First-principles data

* tetragonal Ca₂Pd₃O₅ (P4₂/nmc, tetragonal): r²SCAN net spin moment 0.0 Bohr magnetons per atom